Computed values

Calculations on Zn solute in tantalum mononitride in P-62m (rich limits set by the pure elements or spontaneous vacancies, ignoring other compounds) with r²SCAN (remark: this method missed its lab check; may not be converged with the cell's size; this route is in doubt) yield a Q (V_Ta mechanism, equilibrium, Ta-rich, from the most stable site) of 6.85 eV and an equilibrium activation energy Q for diffusion via Ta vacancies in the N-rich limit, measured from its lowest-energy site of 4.15 eV. Calculations on initially bare Ru(10-10), after adsorbing 4.4 Cl per nm² (0.92 nm² cell) with r²SCAN+rVV10 (remark: from a provisional projection; its electronic state is in doubt; r2SCAN+rVV10's magnetism here may be an artefact) yield a pre-modification mean ICOHP of the Ru-Ru back bonds that survive, at surface Ru that becomes bonded to 1 added Cl of -1.64 eV and an average back-bond ICOHP to Ru after surface modification (unbroken bonds, surface Ru with 1 added Cl) of -1.56 eV. With r²SCAN+rVV10, we obtain for one O2 molecule on free-standing monolayer 1H-MoS2 with a vacancy of one Mo and three of its S neighbours (cut from the upper face) (dissociated and chemisorbed) (remark: the defect has reconstructed, with an atom moved to another site; one such state, which may not be the lowest) a maximal single-atom displacement in the host sheet of 0.71 angstrom, a magnetic moment from the integrated net spin density of 0.00 μB, a largest antiparallel atomic moment, magnitude in the PAW sphere of 0.45 μB and a largest site-projected magnetic moment, absolute value within its PAW sphere of 0.52 μB. Calculations on C₆H₆-precovered Mo(110) (1.7 C₆H₆ per nm²) with adsorbed CH₃CHOH (1.75 nm² cell) with RPBE//rev-vdW-DF2 (remark: the same calculation in rev-vdW-DF2 missed its lab check on clean surfaces; the clean surface's cell may differ in width) yield an E_ads − E_ads(clean surface), positive if weaker of 0.50 eV. Calculations on a bilayer of α-In2Se3-type In2S3 (fourfold side down) on α-In2Se3-type In2S3 (fourfold side up) in AcBbA AbBcA stacking (at +4% biaxial strain, sites lettered from the bottom, anions in capitals) with rev-vdW-DF2 (remark: not checked against measurements) yield an energy referenced to the AcBbA BcCaB stacking sequence of 113.08 meV per unit cell and an interlayer separation measured between the facing planes of atoms of 3.761 angstrom. With PBEsol on r²SCAN geometries, we obtain for Os on Au's site in Au in Fm-3m (remark: not checked against measurements; a moment differs between the k-meshes) a dissolution energy of Os, referenced to bulk Os of 2.33 eV. Calculations on an N atom (in C4H12HfN2; bonded to 2 C and Hf) of the adsorbed product of the step O-H* + O-Hf(NMe2)3* → (O)2Hf(NMe2)2* + HNMe2 (earlier: Hf(NMe2)4 binds at O-H and loses NMe2 as HNMe2) on hydroxylated monoclinic HfO₂(001) surface (7.6 bridging OH/nm²) (coverage 0.95 per nm²) with HSE06 ΔSCF on r²SCAN+rVV10 geometries (remark: its lab check passed, but had no case like this; the product may have lower forms) yield a N 1s core-level binding energy (CLBE, from the surface's pre-adsorption vacuum level, aligned to one measured peak) of 402.96 eV. With r²SCAN on r²SCAN+rVV10 geometries, we obtain for a Cl atom (in Cl2Mo; bonded to Mo, and to Co of the surface; one of 2 alike) of the adsorbed product of the step MoCl3* → MoCl2* + Cl* (earlier: MoCl5 dissociates at its bond to Cl, then the fragment gives Cl to the face) on clean Co(0001) surface (coverage 1.19 per nm²) (remark: the product may have lower forms) a Bader atomic charge q(Cl) in the electronic ground state of -0.54 e, a Bader charge of Cl with the core hole (hole charge included) of -0.01 e, a Bader electrons gained by the adsorbate upon core-hole creation (overestimates the charge transfer) of 0.81 and a spread of initial-state Cl 2p3/2 binding-energy shifts over like sites (maximum minus minimum) of 0.11 eV. With rev-vdW-DF2, we obtain for the CO₂/HfSi(210) adsorption system (Si-terminated surface, crystal axes chosen so that b < c < a) a nearest-neighbour O_ads–Hf_surf distance of 2.18 angstrom, a nearest-neighbour C_ads–Hf_surf distance of 2.29 angstrom and a longest O-C bond length in the adsorbate of 1.27 angstrom. With LAK on r²SCAN geometries, we obtain for a Zn atom (bonded to 3 O; to 4 O without the defect; 2.33 Å from the defect) at an O vacancy holding one H (charge +1; as H on metal; the missing O was bonded to 1 In, 1 Ga and 1 Zn; nearest metals Ga at 1.8 Å, Zn at 2.3 Å, In at 2.6 Å, Ga at 3.2 Å and Zn at 3.3 Å) in non-crystalline In–Ga–Zn oxide with [In]:[Ga]:[Zn] = 1:2:1 (remark: such values missed their lab check; a learned potential made the glass) a ⁶⁷Zn C_Q of 46.6 MHz. Calculations on the recoil ejection of Ni from the surface of bare NiSi(010), in the setting Pnma, whose b is the shortest axis (kick along the outward normal to the Ni atom, which has 3 Ni-Ni and 4 Ni-Si bonds to the surface and lies 0.03 Å below the highest atom, 1.13 nm² cell at 0 K) with r²SCAN+rVV10 on r²SCAN geometries (remark: not checked against measurements) yield a single-point removal energy of neutral Ni with no geometry optimization of 6.17 eV. With r²SCAN+rVV10, we obtain for a freestanding ZrO₂ membrane with (101) faces and 6 cation layers, derived from the tetragonal P42/nmc polymorph (indexed on a 3.6 × 3.6 × 5.2 Å cell, 1×2 cell, bare, doped with 2 La for Zr and 1 O vacancy per 91 Å² cell, dopants in the second cation layer) (remark: this method missed its lab check; the doped film is only metastable with the dopants in the middle) a ΔE_seg referenced to the film's central layers (negative if exothermic) of -0.717 eV per La.